Formula  Space group  Functional  Result
RbNaLiBi  R3m, rhombohedral  r2SCAN+rVV10  average Bader volume per Rb atom 38.1 Å³; average Bader volume per Na atom 14.0 Å³; average Bader volume per Li atom 5.0 Å³; average Bader volume per Bi atom 88.2 Å³
Sc3NiRh2  P4/mmm, tetragonal  r2SCAN  average Bader volume per Sc atom 10.3 Å³; average Bader volume per Ni atom 20.2 Å³; average Bader volume per Rh atom 23.1 Å³
BaSrNiWO6  F-43m  r2SCAN+U  average Bader volume per Ba atom 20.4 Å³; average Bader volume per Sr atom 16.4 Å³; average Bader volume per Ni atom 8.6 Å³; average Bader volume per W atom 8.3 Å³; average Bader volume per O atom 12.4 Å³
Ca4Pt3Ag  Pmm2  r2SCAN  average Bader volume per Ca atom 14.2 Å³; average Bader volume per Pt atom 33.6 Å³; average Bader volume per Ag atom 30.8 Å³
LiTi2I6  P-1, triclinic  r2SCAN+U+rVV10  average Bader volume per Li atom 4.1 Å³; average Bader volume per Ti atom 12.7 Å³; average Bader volume per I atom 45.8 Å³
Nb3Te2  P21/m, monoclinic  r2SCAN  average Bader volume per Nb atom 17.2 Å³; average Bader volume per Te atom 30.7 Å³
Gd2MgGe2  P4/mbm, tetragonal  r2SCAN  average Bader volume per Gd atom 20.2 Å³; average Bader volume per Mg atom 12.5 Å³; average Bader volume per Ge atom 30.9 Å³
TiMnCo2Rh2Al2  P-4m2, tetragonal  r2SCAN  average Bader volume per Ti atom 8.9 Å³; average Bader volume per Mn atom 10.5 Å³; average Bader volume per Co atom 14.7 Å³; average Bader volume per Rh atom 21.4 Å³; average Bader volume per Al atom 6.0 Å³
In6PuO12  R-3  r2SCAN+U  average Bader volume per In atom 12.0 Å³; average Bader volume per Pu atom 13.8 Å³; average Bader volume per O atom 13.1 Å³
CoHPO3·H2O  Pca21, orthorhombic  r2SCAN+U+rVV10  average Bader volume per Co atom 9.2 Å³; average Bader volume per H atom 4.4 Å³; average Bader volume per P atom 3.6 Å³; average Bader volume per O atom 15.2 Å³
Ni9CuAl2  P4/mmm, tetragonal  r2SCAN  average Bader volume per Ni atom 12.3 Å³; average Bader volume per Cu atom 10.5 Å³; average Bader volume per Al atom 4.9 Å³
La3Pd2Au3  Cmcm, orthorhombic  r2SCAN  average Bader volume per La atom 22.2 Å³; average Bader volume per Pd atom 22.3 Å³; average Bader volume per Au atom 27.2 Å³
ordered SrGa1.5Al2.5  Ibam, orthorhombic  r2SCAN  average Bader volume per Sr atom 19.4 Å³; average Bader volume per Ga atom 30.0 Å³; average Bader volume per Al atom 17.1 Å³
BaCO3  Pmmn  r2SCAN  average Bader volume per Ba atom 22.8 Å³; average Bader volume per C atom 3.0 Å³; average Bader volume per O atom 13.6 Å³
SrAgBi2  P4/nmm, tetragonal  r2SCAN+rVV10  average Bader volume per Sr atom 19.8 Å³; average Bader volume per Ag atom 22.5 Å³; average Bader volume per Bi atom 36.9 Å³
K2NaAcCl6  P21/c, monoclinic  r2SCAN+rVV10  average Bader volume per K atom 21.7 Å³; average Bader volume per Na atom 9.2 Å³; average Bader volume per Ac atom 24.2 Å³; average Bader volume per Cl atom 37.1 Å³